Calculated properties

ordered Ta₀.₅Nb₀.₅Mo (P4/mmm), Hf dopant on a Ta site, 1 of 8 replaced by PBEsol -> density of states within about 0.4 eV of the Fermi level 0.717 states/eV per atom
SrPd₂InSi (P4/nmm) by rev-vdW-DF2 -> density of states within about 0.4 eV of the Fermi level 0.536 states/eV per atom
Y₇Rh₃ (P6₃mc), Zr dopant on an Y site (site 1 of 3), 1 of 28 replaced by MS-PBEl -> density of states within about 0.4 eV of the Fermi level 1.091 states/eV per atom
Ta₄MoSi₃C₈ (P3m1) by HSE12s -> density of states within about 0.4 eV of the Fermi level 0.341 states/eV per atom
Hf2IrAl3 (R-3m), neutral Al-on-Hf antisite, 24-atom cell by mTASK -> density of states within about 0.4 eV of the Fermi level 0.485 states/eV per atom
Y2Ir3GaSi4 (P-4m2) by r2SCAN+D3(BJ)-ATM+SOC -> density of states within about 0.4 eV of the Fermi level 0.440 states/eV per atom
Zr3Pd4 (R-3) by r2SCAN+SOC -> density of states within about 0.4 eV of the Fermi level 0.706 states/eV per atom
Ba3Hf2VO9 (P-3m1), neutral Hf interstitial, 30-atom cell by r²SCAN (remark: doubtful) -> density of states within about 0.4 eV of the Fermi level 0.146 states/eV per atom
V3GaC (Cmcm) by PBEsol -> density of states within about 0.4 eV of the Fermi level 0.679 states/eV per atom
LaPtPdGa₂ (Cmme), Fe dopant on a Pt site, 1 of 6 replaced by r²SCAN -> density of states within about 0.4 eV of the Fermi level 0.584 states/eV per atom, spin polarisation near the Fermi level -2.31 %, net spin moment of the cell 2.271 μB, largest spin moment on one atom 2.710 μB
CaY₂ZrP₄ (P2/m), Ti dopant on a Zr site, 1 of 4 replaced by PBEsol -> density of states within about 0.4 eV of the Fermi level 0.189 states/eV per atom
Cu₁₃Zn₃ (P-6m2) by r²SCAN -> density of states within about 0.4 eV of the Fermi level 0.272 states/eV per atom
tetragonal Pt₃Al (P4/mbm), Si dopant on a Pt site (site 3 of 3), 1 of 24 replaced by r2SCAN+rVV10 -> density of states within about 0.4 eV of the Fermi level 0.383 states/eV per atom
La₃Cu₄P₄O₂ (I4/mmm), neutral P-on-Cu antisite, 26-atom simulation cell by PBEsol -> density of states within about 0.4 eV of the Fermi level 0.246 states/eV per atom
Mg₃Y₄Ru₂ (P2/m), neutral Mg-on-Ru antisite, 36-atom simulation cell by HSE06 -> density of states within about 0.4 eV of the Fermi level 0.641 states/eV per atom
Ti₃Ir₂Pd (P4/mmm) by PBEsol -> density of states within about 0.4 eV of the Fermi level 1.051 states/eV per atom
WSi₅C₆ (Pmm2), neutral W vacancy, 48-atom simulation cell by r²SCAN -> density of states within about 0.4 eV of the Fermi level 0.174 states/eV per atom
ferrosoferric oxide (Fe₃O₄) (I4₁/amd), Ir dopant on a Fe site (6-fold site), 1 of 12 replaced by BLYP -> density of states within about 0.4 eV of the Fermi level 0.856 states/eV per atom, spin polarisation near the Fermi level -39.56 %, net spin moment of the cell 49.64 μB, largest spin moment on one atom 3.900 μB
K₂BaTa₃O₉ (P-3m1), Nb dopant on a Ta site (site 2 of 2), 1 of 6 replaced by HISS -> density of states within about 0.4 eV of the Fermi level 0.130 states/eV per atom
YZrZn (Cmcm), neutral Ar interstitial, 36-atom cell by PBEsol -> density of states within about 0.4 eV of the Fermi level 0.764 states/eV per atom
NiAu₂Sn₄ (C2/m) by r²SCAN -> density of states within about 0.4 eV of the Fermi level 0.413 states/eV per atom
PtNi₂Sn₄ (R-3m) by r2SCAN+SOC -> density of states within about 0.4 eV of the Fermi level 0.342 states/eV per atom
ordered Ba₀.₅Ca₀.₅PtGa (P-3m1), Hf dopant on a Ca site, 1 of 4 replaced by r²SCAN -> density of states within about 0.4 eV of the Fermi level 0.578 states/eV per atom
Zr₄SnSe₅Te₅ (P3m1), As dopant on a Te site (site 5 of 5), 1 of 15 replaced by rVV10 -> density of states within about 0.4 eV of the Fermi level 0.351 states/eV per atom
ScRuPb₂O₆ (P2₁/c), neutral Sc-on-Pb antisite, 40-atom simulation cell by PBEsol (remark: not the ground state) -> density of states within about 0.4 eV of the Fermi level 0.297 states/eV per atom, spin polarisation near the Fermi level -19.49 %, net spin moment of the cell 10.66 μB, largest spin moment on one atom 1.409 μB
Sn₃Si₈C₃ (Cm), neutral Si vacancy (site 3 of 8), 42-atom simulation cell by v2-sregTM -> density of states within about 0.4 eV of the Fermi level 0.239 states/eV per atom
YGaAl₂ (P4/mmm), Pb dopant on an Al site, 1 of 16 replaced by PBEsol -> density of states within about 0.4 eV of the Fermi level 0.354 states/eV per atom
aluminium (Al) (P4₁32) by HSE06 -> density of states within about 0.4 eV of the Fermi level 0.344 states/eV per atom
Zr₄NbCN₄ (R-3m) by optPBE-vdW -> density of states within about 0.4 eV of the Fermi level 0.331 states/eV per atom
Ag₆BiPSe₈ (F-43m) by HSE06 -> density of states within about 0.4 eV of the Fermi level 0.350 states/eV per atom
Cr₃Al (Pm-3n), Pb dopant on an Al site, 1 of 8 replaced by mBEEF -> density of states within about 0.4 eV of the Fermi level 0.692 states/eV per atom
Hf₂Ge (I4/mcm), Zr dopant on a Hf site, 1 of 16 replaced by PBEsol -> density of states within about 0.4 eV of the Fermi level 0.454 states/eV per atom